DFT results

compound; space group; theory; theoretical band gap [eV]
intermetallic TaPt6Al; P4/mmm; hybrid DFT (HSE06); 0.0